Task: estimate the r²SCAN+rVV10 result for Zr4HfCN4 (R-3m).
Answer: calculated band gap 0.00 eV

Q: What does r2SCAN meta-GGA give for VCo2Si (Fm-3m)?
A: The magnetic moment is 0.75 μB/atom.